First-principles data

## α-Al2O3 (R-3c), Br on O's site
DD-RSH-CAM results
remark: a lower state may be missing; the carriers may be the host's own; a charge may not be stable; the host's gap may be too wide; this method missed its lab check
(3+/+) defect level above the top of the valence band: 1.75 eV
(3+/+) defect level below the bottom of the conduction band: 8.23 eV

## a-InZnO (In:Zn = 1:1), In atom (bonded to 6 O; 3.81 Å from the defect) at interstitial H (charge -1; as H on metal; nearest metals Zn at 1.7 Å, Zn at 1.8 Å, In at 2.8 Å, Zn at 2.9 Å and Zn at 3.1 Å)
r2SCAN results
remark: such values missed their lab check, which had only other elements; a learned potential made the glass; usually not the lowest form at this charge
¹¹⁵In C_Q: 100 MHz
EFG tensor asymmetry: 0.82

## amorphous In-Ga-Zn oxide (In:Ga:Zn = 1:1:2), Ga atom (bonded to 4 O; 3.86 Å from the defect) at interstitial H (charge -1; as H on metal; nearest metals Zn at 1.7 Å, In at 2.1 Å, Zn at 2.3 Å, Ga at 2.6 Å and In at 3.2 Å)
LAK on r2SCAN geometries results
remark: such values missed their lab check; a learned potential made the glass; usually not the lowest form at this charge
⁷¹Ga C_Q: -15.2 MHz

## In-Ga-Zn oxide (amorphous, 5:1:3 metal atomic ratio), O atom (bonded to 3 In and 1 Zn; 3.43 Å from the defect) at an O vacancy (charge 0; the missing O was bonded to 3 In; nearest metals In at 2.0 Å, Zn at 2.2 Å, In at 2.4 Å, In at 2.5 Å and In at 2.9 Å)
LAK on r2SCAN geometries results
remark: such values missed their lab check; a learned potential made the glass; the structure isn't a minimum in HSE06; it may ionize in a larger cell
¹⁷O quadrupolar coupling constant C_Q: 1.19 MHz

## BN (F-43m), Ga_B defect, neutral, defect concentration 1 × 10²⁰ cm⁻³
r2SCAN + T-matrix and Boltzmann transport results
remark: this method missed its lab check
κ_lat at 300 K with the defects modeled as pure mass disorder: 359 W/mK
κL (300 K, defect IFC perturbation only): 550 W/mK

## gaseous SnEt3, name: triethyltin
B2GP-PLYP-D3(BJ)//ωB97X-D3(BJ) results
remark: not checked against measurements
vertical ionisation energy (VIE): 6.90 eV
adiabatic IP: 6.08 eV
EA_v: 0.98 eV
adiabatic electron affinity (AEA): 1.60 eV
VDE (anion): 1.96 eV

## the transition state of the gas-phase reaction Si(CH3)3(N(CH3)2) + Si(NH2)(OSiH3)3 → Si(CH3)3(NH2) + Si(OSiH3)3(N(CH3)2), singlet path; second reactant: a molecular model of an amino group on oxide; surface modeled: silicon oxynitride
ωB97X-D3(BJ) results
magnitude of ν_imag: 76 cm-1
Hirshfeld partial charge summed over the first reactant's atoms: 0.16 e

## ZnGaInO4 (P2/m), nearest-neighbor Al_Ga–F_i pair, Ga and Zn ordered in rows, charge 0, spin 1/2, about C1 symmetry, nucleus: Zn with 5 O at 1.96 to 2.20 Å, 2.2 Å from the atom with the most spin
PBEsol on HSE06 geometries results
remark: the isotropic part lacks core polarization
a_iso(⁶⁷Zn): -15.4 MHz
⁶⁷Zn anisotropic hyperfine constant b (A∥ = a + 2b): 2.30 MHz

## clean RuAl(110), surface Ru atom (bonded to 6 Al and 4 Ru, and to 2 O and Ru of the adsorbate; 0.1 Å above the adsorbate-free surface's top heavy atom; one of 2 alike) beside intact adsorbed RuO4, surface coverage 1.00 nm⁻²
PBEsol ΔSCF on r2SCAN+rVV10 geometries results
remark: its lab check passed, but had no case like this; partly dissociated, with a bond stretched by over 18%; its calibration, in a metal, may not carry over; at best metastable, as a reacted form is lower
Fermi-referenced Ru 3d5/2 XPS binding energy calibrated to a single measured peak: 279.43 eV

## zinc-blende AlP (F-43m), S on P's site, charge +1, no free-carrier scattering, 1e20 defects/cm³
HSE06 (partly with r2SCAN force constants) + T-matrix and Boltzmann transport results
remark: the same calculation in r2SCAN missed its lab check on dopants that give free carriers; the defect's scattering is probably a little low
κL (300 K, defect IFC perturbation only): 97.5 W/mK

## AlN (wurtzite), Mg content 16.7% and Ta content 8.33% of cation sites, (0001) film, εxx = εyy = +3%, single SQS cell (Al36Mg8Ta4N48)
r2SCAN results
remark: not checked against measurements
static k value perpendicular to the c-axis at fixed strain: 9.10
static dielectric constant along c at fixed strain: 11.54

## InP (F-43m), in tension along [210], other stresses relaxed
r2SCAN results
minimum eigenvalue of the acoustic tensor at 22.5% tensile strain: 3.1 GPa

## Si dangling bond back-bonded to three C atoms near the interface of SiO2 on the polar faces of 4H-SiC (model 3), 0.6 Å into the 4H-SiC from interface 1, the Si face, (0001), of 4H-SiC against SiO2, total charge 0, reaction: Si-H → bare Si + H in a nearby bond
r2SCAN + transition-state theory with a kT/h prefactor results
remark: one path at one site in one model; the bonds that change differ from those named; the same calculation in HSE06 missed its lab check
log10 kf (kf in s⁻¹, ZPE-corrected) at 125 °C: -41.1
log10 kf (kf in s⁻¹, ZPE-corrected) at 400 °C: -18.8
log10 kr (s⁻¹, ZPE-corrected, T = 125 °C): 10.2
log10 kr (s⁻¹, ZPE-corrected, T = 400 °C): 11.5

## F at the coherent interface of W(001) with TiN(001), one solute atom per 0.80 nm², matched at 1:1 surface cells, rotated by 0°, TiN strained by 5.9% and 5.9%
PBEsol results
remark: not checked against measurements; an idealized interface, with no sites tried inside the TiN; a lower, rearranged form isn't counted
segregation energy at the preferred site with respect to the substitutional position in bulk W (negative = exothermic): -1.94 eV

## AlCu (C2/m), Si_Al defect, Al(4i) site with dNN = 2.50 Å (to Cu), cell angle β = 125°
r2SCAN results
relaxation volume in a 240-site supercell: -1.9 Å^3
separation between the defect atom and its nearest Cu neighbour: 2.46 Å
Bader charge of the Si defect atom: -0.09 e

## H2O2 + In(OH)2(OGa(OH)2(H2O))(H2O) → Ga(OH)2(OOH)(H2O) + In(OH)3(H2O) in aqueous solution, 1 M undissociated species in pure water, implicit solvent only
ωB97M-V/C-PCM//B3LYP-D4 results
remark: checked against only a few measurements
Gibbs free energy change for the reaction at 25 °C: 53.0 kJ/mol

## F2 on fluorinated monoclinic ZrO2(-111) with 18.0 F/nm², non-dissociative adsorption, θ = 0.75 nm⁻²
RPBE-D3//r2SCAN+rVV10 results
remark: not checked against measurements; the surface is metastable, as it has a lower form; at best metastable, as a reacted form is lower in r2SCAN+rVV10
ΔE_ads (negative means binding): -0.04 eV

## aqueous [Au(CH2N5)(H2O)], linear, singlet, ligand bound by 1 ring N; ligand, in any protonation state: 5-aminotetrazolate
B3LYP-D4/C-PCM with 12 explicit outer waters results
avg. d(Au–N_ring): 2.010 Å
average gold–water bond length: 2.058 Å
number of H-bonds donated by the solute to the outer waters: 2
number of hydrogen bonds accepted from outer-sphere water molecules: 4

## α-Ga2O3, F_i defect
r2SCAN with HSE06 band edges results
remark: a lower state may be missing; a further charge may be stable
highest stable defect charge state: 3 e
q_min (lowest stable charge state): -1 e

## gaseous MoO2⁻, quartet, anion of: molybdenum dioxide
ωB97X-D3(BJ) results
Hirshfeld charge on Mo: 0.14 e
Hirshfeld atomic charge of each O: -0.57 e
Mo Hirshfeld spin population: 2.92
per-atom O Hirshfeld spin population: 0.04

## gas-phase dissociation InCl2(OtBu) → InCl(OtBu) + Cl
PBE0-D3(BJ)//ωB97X-D3(BJ) results
remark: not checked against measurements
ΔE_diss(0 K): 3.64 eV

## beta-Si3N4 (P63/m), C_N defect, charge 0, spin 1/2, on the N site with 3 Si at a mean 1.73 Å, about C3h symmetry, nucleus: C with 3 Si at 1.81 Å, part of the defect and with the most spin
HSE06 results
A(¹³C) principal value (smallest in magnitude): -8.39 MHz
intermediate-magnitude principal value of the ¹³C hyperfine tensor: -8.39 MHz
principal ¹³C hyperfine coupling constant of largest magnitude: 188 MHz
core contribution to A_iso(¹³C): -74.9 MHz

## a-Al2O3 on a-InGaZnO4, added C atom (bonded to 1 H at 1.09 Å and 3 O at 1.39 to 1.42 Å; 0.6 Å into the amorphous InGaZnO4 from the interface) at C on O's site with added H (charge +4; spin moment 1 μB; 0.4 Å into the amorphous InGaZnO4 from the interface) in a stack
HSE06 results
remark: one small model of the interface; includes a wider rearrangement of the stack; atoms move off their sites; a lower structure may be missing
ground-state intrinsic atomic orbital charge q_IAO of C: 0.48 e

## TaB2 (P6/mmm), H interstitial migration, H adjacent to 2 B at the highest saddle for diffusion parallel to the (001) plane
r2SCAN results
remark: the real crystal is probably full of vacancies, unlike this ideal one
energy ħω of the lower of the two H modes transverse to the diffusion path (frozen lattice): 177 meV
higher H vibrational frequency ħω normal to the jump path in a rigid host lattice: 235 meV